* Au4 In2 Pd1 in Cmmm: r2SCAN meta-GGA 300 K resistivity of 8-nm-wide square nanowires calculated with the r²SCAN functional 27.7 μΩ-cm